Calculated properties

Calculations on the reaction Al(CH3CH(CH2)CH3)2(acac)* → Al(CH3CH(CH2)CH3)2* + acac* on Al-terminated θ-CuAl2(001) (acac: acetylacetonate) with r2SCAN+rVV10//rev-vdW-DF2 (remark: this method puts whole depositions too far uphill; the surface itself rearranges) yield a reaction energy (each species adsorbed separately) of 0.36 eV. Calculations on the reaction N-H* + MoO2Cl2 → N-MoO2Cl* + HCl at a full inhibitor layer of CF3C2H4SH (bound by CF3C2H4SH + NH2* → C3H4SF3* + NH3; 3.4 per nm²) on amorphous Si3N4 with 4.3 NH2 and 4.3 NH per nm² (1.16 nm² cell) with optB88-vdW//r2SCAN+rVV10 (remark: not checked against measurements; its edge-sharing tetrahedra may be unusually reactive; one patch of a glass that a learned potential made; the separated products may be too high; the slab has a lower form) yield a reaction energy (from the separated reactants to the separated products) of 0.89 eV. With r2SCAN+rVV10//rev-vdW-DF2, we obtain for the reaction RuO(MeCp)* → RuO* + (MeCp)* on Ru(0001) (remark: this method puts whole depositions too far uphill) a reaction energy (each species adsorbed separately) of -0.02 eV. With optB88-vdW//rev-vdW-DF2, we obtain for the ring-opening step cyclo[C(CH2CH3)(O)CHCCHCH]* -> CH3CH2C(O)CHCCHCH* on the Ir(211) surface (remark: not checked against measurements) a reaction energy (each species adsorbed separately) of -0.91 eV. With rev-vdW-DF2, we obtain for SiI2OH* → SiIOH* + I* on the Si-terminated tetragonal MoSi2(112) surface (remark: not checked against measurements) a reaction energy (each species adsorbed separately) of -0.26 eV. Calculations on the reaction Mo(NtBu)2(NMe2)2 → Mo(NtBu)2(NMe2)* + NMe2* (Mo(NtBu)2(NMe2)2 = bis(tert-butylimido)bis(dimethylamido)molybdenum) at a full inhibitor layer of trimethoxy(propyl)silane (bound by Si(nPr)(OMe)3 → SiC5H13O2* + CH2O* + ½ H2; 2.0 per nm²) on bare Mo(110) surface (simulation cell cross-section 1.54 nm²) with r2SCAN+rVV10 (remark: not checked against measurements; a product has no bond to the surface, and might desorb; the inhibitors move aside, over an unknown barrier) yield a reaction energy (from the separated reactants to the adsorbed products) of 0.60 eV. Calculations on the reaction O-H* + Hf(NMe2)4 → O-Hf(NMe2)3* + HNMe2 (Hf(NMe2)4 = tetrakis(dimethylamido)hafnium) at a full inhibitor layer of acetylacetone (enol) (bound by Hacac + OH* → C5H7O2* + H2O; 3.0 per nm²) on monoclinic ZrO2(-111), hydroxylated (4.5 bridging OH per nm²) (simulation cell cross-section 1.33 nm²) with optB88-vdW//r2SCAN+rVV10 (remark: not checked against measurements) yield a reaction energy (from the separated reactants to the adsorbed products) of 1.97 eV. With optB88-vdW//r2SCAN+rVV10, we obtain for the reaction [C2H3O2]* + Ru(EtCp)2 → EtCp* + [C2H3O2]Ru(EtCp) (Ru(EtCp)2 = bis(ethylcyclopentadienyl)ruthenium) at a full inhibitor layer of acetic acid (bound by AcOH + OH* → C2H3O2* + H2O; 0.7 per nm²) on methyl-terminated amorphous SiO2 with residual OH (2.8 Si-CH3 and 1.4 OH per nm²), a model of SiOCH (simulation cell cross-section 1.45 nm²) (remark: not checked against measurements; one patch of a glass that a learned potential made; the slab may have a lower form) a reaction energy (from the separated reactants to the separated products) of 2.47 eV. Calculations on the reaction Ru(chd)(CO)3 → Ru(chd)(CO)2* + CO* (Ru(chd)(CO)3 = tricarbonyl(1,3-cyclohexadiene)ruthenium) at a full inhibitor layer of pyridine (bound by pyridine → C5H4N* + ½ H2; 4.5 per nm²) on bare TiN(100) (1.78 nm² cell) with rev-vdW-DF2//r2SCAN+rVV10 (remark: not checked against measurements) yield a reaction energy (from the separated reactants to the adsorbed products) of 1.16 eV. With RPBE//rev-vdW-DF2, we obtain for the cleavage of adsorbed C2H2 into adsorbed CHC and one H adatom on the Si-terminated (021) face of TiSi2 in the C49 structure (lattice constants ordered a < c < b) (remark: not checked against measurements) a reaction energy (each species adsorbed separately) of 0.25 eV. With r2SCAN+rVV10, we obtain for the etch step (*Si)2(*SiH)SiCl + HCl(g) → (*Si)(*SiH)SiCl2 + *SiH (HCl breaking the Si-Si back bond) on Si(100)-(2×1):H with one H on each dimer atom (1.18 nm^2 surface supercell) (remark: not checked against measurements; other bonds change too) a reaction energy (from the separated reactants to the product) of -0.14 eV. With optB88-vdW//rev-vdW-DF2, we obtain for the reaction RuCl2(CO)3* → RuCl2(CO)2* + CO* on Ru/Si-terminated CsCl-type RuSi(110) (remark: this method puts whole depositions too far uphill) a reaction energy (each species adsorbed separately) of -0.79 eV. Calculations on the dissociation of adsorbed HCN into adsorbed CH and N on the Al/Sc-terminated Al3Sc(111) surface with optB88-vdW//rev-vdW-DF2 (remark: not checked against measurements) yield a reaction energy (each species adsorbed separately) of -0.65 eV. Calculations on the reaction Si-O + HF → Si-F + H-O of one molecule with one Si-O bond in amorphous-phase MgSiO3 (for one 1.64 Å Si–O bond chosen for a low-energy transition state, attacked Si bonded to 4 O, leaving O bonded to 1 Si and 2 Mg at 125° and 141° to that bond) with rev-vdW-DF2 on r2SCAN+rVV10 geometries (remark: the same calculation in r2SCAN+rVV10 missed its lab check on reaction energies; a learned potential made the glass; other bonds change too; the search is unsure in glasses with a metal; the molecule splits at another bond first) yield a reaction energy (from the free gas and the empty glass, negative if favourable) of -0.74 eV. Calculations on the etch step *Hf + *OH + HF(g) → *Hf-F + H2O(g) (HF turning OH into H2O) on a-HfO2 with 6.7 OH/nm² (1.19 nm^2 surface supercell) with ωB97M-V//r2SCAN+rVV10 (remark: not checked against measurements; one patch of a glass that a learned potential made; other bonds change too) yield a reaction energy (from the separated reactants to the separated products) of -0.55 eV and a reaction energy (from the separated reactants to the adsorbed products, before desorption) of -1.49 eV. Calculations on cleavage of hydrogen from surface-bound C2H6, with C2H5 and H both staying adsorbed, on Al3Ti(110) terminated by aluminum with RPBE//rev-vdW-DF2 (remark: not checked against measurements) yield a reaction energy (each species adsorbed separately) of 0.79 eV. With r2SCAN+rVV10, we obtain for the reaction Ta-O + H2 → Ta-H + H-O of one molecule with one Ta-O bond in amorphous-phase Ta2O5 (site-averaged over 3 representative bonds) (remark: this method missed its lab check on reaction energies; a learned potential made the glass; the search is unsure in glasses with a metal; reducing the cations instead may be far more favourable; at some sites the attacked bond doesn't fully break) a reaction energy (from the free gas and the empty glass, negative if favourable) of 1.31 eV. With RPBE//r2SCAN+rVV10, we obtain for the reaction ethanedithiol → C2H5S2* + H* (by S-H scission; ethanedithiol = 1,2-ethanedithiol) on bare Cu(111) surface (simulation cell cross-section 0.88 nm²) (remark: not checked against measurements) a reaction energy (from the separated reactants to the adsorbed products, with the surface annealed) of -0.30 eV. Calculations on H2O* + Cl* → HCl* + OH* over the Al-terminated γ-TiAl (110) surface with rev-vdW-DF2 (remark: not checked against measurements) yield a reaction energy (each species adsorbed separately) of 0.36 eV. Calculations on the reaction C4H12NOSi* + H* → C4H13NOSi at a full inhibitor layer of bis(dimethylamino)dimethylsilane (bound by SiMe2(NMe2)2 + H* → SiC4H12N* + C2H7N; 1.4 per nm²) on Cu2O(100) with 5.6 bridging OH per nm² (a model of copper's native oxide) (1.43 nm² cell) with optB88-vdW//r2SCAN+rVV10 (remark: r2SCAN+rVV10 missed its lab check on layers' densities and losses) yield a reaction energy (to the adsorbed products) of 1.93 eV. Calculations on the dissociation of adsorbed CH3C(CH2)OH into adsorbed CH3C(CH)OH and H on the Co/Si-terminated CoSi2(110) surface with rev-vdW-DF2 (remark: not checked against measurements) yield a reaction energy (each species adsorbed separately) of 0.16 eV. With r2SCAN+rVV10//rev-vdW-DF2, we obtain for the surface reaction CCCH2CH(O)O(ads) + O(ads) → CCCHCH(O)O(ads) + OH(ads) on W(110) (remark: not checked against measurements) a reaction energy (each species adsorbed separately) of 1.42 eV. With rev-vdW-DF2//r2SCAN+rVV10, we obtain for the reaction H* + H* → H2(g) (recombinative desorption; both atoms leave one Ge atom) with both atoms from the first of two neighbouring top atoms that aren't dimerised (GeH-H and GeH-H) on H-covered Si(001)-2×1, with its top three layers of Ge (2.36 nm² cell) (remark: not checked against measurements) a reaction energy (to the separated products) of 0.51 eV and a reaction energy (to the adsorbed products, before desorption) of 0.78 eV. Calculations on the transfer of an N,N'-diisopropylacetamidinato ligand from Al(iPr-amd)Cl2* to the Al/Co-terminated CoAl(110) surface, leaving AlCl2* (iPr-amd: N,N'-diisopropylacetamidinate) with RPBE//rev-vdW-DF2 (remark: this method puts whole depositions too far uphill; the program warned about an electronic state) yield a reaction energy (each species adsorbed separately) of -0.14 eV.